DFT results

Q: What does PBE+U give for yttrium chromate(V) (I4₁/amd)?
A: The largest atomic moment is 0.81 μB, the magnetisation is 0.14 T and the lead of parallel spins over the best other order is 4 meV per magnetic atom.

Q: What does r2SCAN+U give for Cs₃FeO₄ (I222)?
A: The formation energy is -1.40 eV per atom.

Q: What does a study of an altermagnet's splitting in HSE06 (with r2SCAN's k-mesh correction) give for NiMnF₄ (I4₁md) (remark: from a coarse k-mesh)?
A: The mean altermagnetic splitting in HSE06 is 0.051 eV.

Q: What does r2SCAN give for Rh₂Sb (Fm3̄m)?
A: The net magnetic moment is 0.00 μB per atom.

Task: estimate the HSEsol result for KMg₂AlTe₄ (P3₁21).
Answer: computed band gap 2.98 eV

Task: estimate the r2SCAN result for V₂Fe₅ (P6/mmm).
Answer: net magnetic moment 1.10 μB per atom

Task: estimate the r2SCAN result for Rb3KAs2O5 (Cm).
Answer: computed least direct gap 3.89 eV

Q: What does r2SCAN+rVV10 give for AgBi2O2Br3 (I4/mmm)?
A: The shear modulus is 18.7 GPa and the Young's modulus is 50.1 GPa.

Task: estimate the r2SCAN result for YbPdIn₂ (Cmcm).
Answer: net magnetic moment 0.00 μB per atom

Task: estimate the r2SCAN+U result for vanadium oxide dichloride (Imm2).
Answer: spin polarisation of a current along its best direction 0.0 %, largest altermagnetic splitting 0.00 eV and mean altermagnetic splitting 0.000 eV

Q: What does r2SCAN+rVV10 give for NaIn₄Br₅ (Pmma)?
A: The computed band gap is 0.88 eV.

Task: estimate the HSE06 result for O3-sodium ferrite.
Answer: computed least direct gap 3.70 eV and density 4.35 g/cm³
As measured, NaFeO2 (phase not stated) has a density of 4.05 g/cm³.

Task: estimate the r2SCAN result for BaAgNpN₃ (Cmcm).
Answer: volume 17.5 Å³ per atom

Task: estimate the r2SCAN result for EuHgPb (P6₃mc).
Answer: shear modulus 23.8 GPa and Young's modulus 60 GPa

Q: What does r2SCAN+rVV10 give for GdBi₃O₆ (P2/c)?
A: The net magnetic moment is 0.00 μB per atom.

Q: What does r2SCAN give for GdZr₂B₆ (P6₃/mmc)?
A: The formation energy is -0.85 eV per atom.